DFT results

Task: estimate the HISS result for interstitial carbon close to the interface of SiO2 with the (11-20) face of 4H-SiC (2.5 Å into the amorphous SiO2 from interface 2, bonded to 2 O + 1 Si at charge +2, bonded to 2 O + 1 Si at charge -2) (remark: one site in one model; one charge is only metastable; includes a wider rearrangement of the stack; its rebonding leaves an atom further out short of a bond; the defect moves or rebonds away from this site; not converged with the cell's size; the same calculation in HSE06 missed its lab check).
Answer: defect level (+2/+1) above EV of 4H-SiC -0.25 eV